Simulation summary

| crystal | space group | case | theory | remark | defect formation energy [eV] |
|---|---|---|---|---|---|
| Cd2Zn5S6Se | R3m, no. 160 | neutral Zn-on-Cd antisite defect (next to 4 S), 42-atom cell, from the pure elements | r2SCAN+rVV10 | - | -0.5 |
| Cu9ZnGa2 | P4/mmm | neutral H interstitial, 48-atom cell, from the pure elements | r2SCAN+rVV10 | - | 0.5 |
| Zr3Ti4NiSi8 | Pm, no. 6 | neutral Si vacancy (site 4 of 8), 32-atom cell, from the pure elements | HSE06 | doubtful: it includes the strain energy of another functional's geometry | 2.9 |
| SnPt3S2Se6 | - | neutral Se vacancy (site 2 of 6) in a sheet, 36-atom cell, from the pure elements | r2SCAN+D3(BJ) | - | 2.1 |
| Cs3MnH5 | I4/mcm, no. 140 | neutral interstitial H, 36-atom cell, from the pure elements | PBEsol | - | -0.2 |
| CsK3Au2Sb2 | Pm, no. 6 | neutral interstitial K, 32-atom cell, from the pure elements | r2SCAN+rVV10 | doubtful | 1.1 |
| Ta2NbWS8 | Pmm2, no. 25 | neutral W-on-Ta antisite defect (site 2 of 2), 24-atom cell, from the pure elements | MS-B86bl | doubtful: it includes the strain energy of another functional's geometry | 0.8 |
| CoPdGe4 | R-3m, no. 166 | neutral interstitial H, 24-atom cell, from the pure elements | HSE06 | doubtful: it includes the strain energy of another functional's geometry | 0.9 |
| SrNi2Ge | P63/mmc, no. 194 | neutral interstitial Sr, 32-atom cell, from the pure elements | r2SCAN | - | 3.2 |
| Ti2GaGe3 | Amm2, no. 38 | neutral Ga vacancy, 54-atom cell, from the pure elements | r2SCAN | - | 1.2 |
| Sc3Ir2Co | P-3m1, no. 164 | neutral Ir vacancy (site 1 of 3), 36-atom cell, from the pure elements | vdW-DF2 | doubtful: it includes the strain energy of another functional's geometry | 2.6 |
| SrRh4Si3 | P4/mmm, no. 123 | neutral Sr vacancy, 32-atom cell, from the pure elements | HSE06 | doubtful: it includes the strain energy of another functional's geometry | 3.6 |
| Ca2Al3Si4 | P21, no. 4 | neutral Al-on-Ca antisite defect (18-fold site), 36-atom cell, from the pure elements | SevenNet-l3i5 (machine-learned potential) | - | 1.7 |
| Mg2PbF6 | P-31m | neutral Mg vacancy, 27-atom cell, from the pure elements | r2SCAN | - | 11.2 |
| Ta5Sb4 | I4/m, no. 87 | neutral Ta vacancy (12-fold site), 27-atom cell, Sb-rich | HSE06 | doubtful: it includes the strain energy of another functional's geometry | 3.2 |
| Cu4MnSi2S7 | P1 | neutral S vacancy (site 4 of 4), 28-atom cell, from the pure elements | r2SCAN | - | 2.8 |